Computed values

According to r²SCAN ΔSCF on r²SCAN+rVV10 geometries, a surface Ta atom (bonded to 5 N, and to O of the adsorbate; 0.6 Å below the adsorbate-free surface's top heavy atom) beside intact adsorbed SiMe3(OMe) on bare cubic TaN(100), distorted (coverage 0.65 per nm²) (remark: its lab check passed, but had no case like this; the thin slab distorts; the surface is metastable, as it has a lower form; the slab is probably too thin, so it may be 0.4 eV off; its calibration, in a metal, may not carry over; at best metastable, as a reacted form is lower) has a Ta 4f7/2 binding energy (referenced to the Fermi level, calibrated to one measured line) of 24.05 eV.
At the r2SCAN level, H-doped cubic SrTiO3 (Pm-3m) with 2.08% of the O sites substituted (1.0×10²¹ cm⁻³) (periodic dopants in the neutral charge state, lattice vectors of the r2SCAN-relaxed undoped host, spin-orbit effects omitted) (remark: not checked against measurements) shows a Fermi level relative to the conduction band minimum of 0.148 eV.
At the r2SCAN level, a regular Si-Si bond near the interface of SiO2 on relaxed Si0.25Ge0.75(001) (0.7 Å into the Si0.25Ge0.75 from interface 2, total charge 0, reaction: Si-Si + H2O → Si-OH + H-Si) (remark: one path at one site in one model; the bonds that change differ from those named; not checked against measurements) shows a transition-state energy, E_TS, with the bare neutral site and H2O in the gas phase as the energy zero of 1.75 eV and a final-state energy on the reaction path, measured from the unreacted neutral site and isolated H2O of 0.21 eV.
At the PBEsol ΔSCF on HSE06 geometries level, an O atom (bonded to 3 Zr at 1.96 to 2.18 Å; 3.3 Å from the defect's centre; 1.6 Å into the amorphous ZrO2 from the interface) at an O vacancy (charge +2; 2.8 Å into the amorphous ZrO2 from the interface) in a stack of amorphous ZrO2 on amorphous SiO2 (remark: atoms' shifts narrowly missed their lab check; one small model of the interface; includes a wider rearrangement of the stack; atoms move off their sites) shows an O 1s binding energy shift with respect to the same atom without the defect of 0.94 eV, an O 1s chemical shift due to initial-state effects, relative to the same atom in the defect-free system of 0.88 eV and a ΔE_B^final(O 1s), screening term only, vs. the same atom without the defect of 0.06 eV.
According to r²SCAN+rVV10, antipolar orthorhombic Pbca HfO2 with a scandium cation fraction of 12.5% and a compensating oxygen-vacancy concentration of 3.12% of O sites (coherent with the (001) plane of the polar phase at 0% biaxial strain, in its own most stable orientation, one SQS supercell (Hf28Sc4O62)) (remark: not checked against measurements) has a calculated VBM–CBM gap (counting any defect levels) of 4.27 eV.
According to r²SCAN+rVV10 with HSE06 band edges + a hydrogenic model with r²SCAN's band mass, Hf on Pb's site in galena (PbS) in Fm-3m (in the growth that favours it most, with chemical potentials relative to the elements of -2.83 eV for Hf and 0 eV for Pb) (remark: not checked against measurements) has a defect formation energy at the valence band maximum (q = +1) of -0.16 eV and a defect formation energy at the valence band maximum (q = 0) of 0.64 eV.
According to TASK on r²SCAN geometries, heavily Si-doped InAlP2 (P-4m2) with 3.12% substitution on the Al sublattice (3.4×10²⁰ cm⁻³) (ordered alloy, neutral dopants in a periodic supercell, undoped r2SCAN lattice parameters, without SOC) (remark: the same calculation in HSE06 missed its lab check; the band edge that is followed isn't the host's outermost in this method) has a calculated doped-minus-undoped band gap difference using the host-like band edges of -0.064 eV.
According to r²SCAN+rVV10//rev-vdW-DF2, CO adsorbed on a PtSi(011) slab (axes b < a < c), Si-terminated and precovered with 12.7 Pt per nm² (in-plane cell area 1.58 nm²) (remark: the same calculation in rev-vdW-DF2 missed its lab check on clean surfaces; the surface itself rearranges; the layer rearranges into a lower form than its reference; an adsorbed state may be short-lived; the layer has a lower arrangement that the search missed; the layer is metastable) has an adsorption energy E_ads (negative = bound) of -2.08 eV and a ΔΔE_ads vs. clean surface (positive = weaker binding) of -1.30 eV.
According to r²SCAN with HSE06 band edges, Mo on Al's site in Ga7AlAs8 in F-43m (an ordered alloy, in the growth that favours it most, with chemical potentials relative to the elements of -0.36 eV for Mo and -0.99 eV for Al) (remark: not checked against measurements) has a defect formation energy at the valence band maximum (q = +3) of 2.53 eV, a defect formation energy at the valence band maximum (q = +1) of 1.55 eV, a defect formation energy at the valence band maximum (q = 0) of 2.57 eV, a defect formation energy at the valence band maximum (q = -1) of 3.66 eV and a defect formation energy with E_F halfway between the VBM and CBM of 2.29 eV.
According to RPBE on r²SCAN geometries, Ru solute in Mo3Al in Pm-3n (Δμ_i ≤ 0 and vacancy E_f ≥ 0 as the only bounds on the rich limits, no limits from other compounds) (remark: the same calculation in r2SCAN missed its lab check; this route is in doubt) has an equilibrium activation energy for diffusion by the Mo vacancy mechanism, relative to its most stable site (Mo-rich limit) of 5.86 eV and an equilibrium activation energy for diffusion by the Mo vacancy mechanism, relative to its most stable site (Al-rich limit) of 5.55 eV.
At the ωB97M-V//ωB97X-D3(BJ) level, the gas-phase dissociative electron attachment e⁻ + MoO2H(iPr-amd) → MoO2H⁻ + iPr-amd (iPr-amd: N,N'-diisopropylacetamidinato) (remark: not checked against measurements) shows a thermochemical threshold at 0 K of 2.27 eV.
According to r²SCAN+rVV10//rev-vdW-DF2, HfHNF* dissociation to HfHN* + F* on the HfN(100) surface exposing both Hf and N (remark: this method puts whole depositions too far uphill) has a ΔE_r (each adsorbed species calculated separately) of 0.45 eV.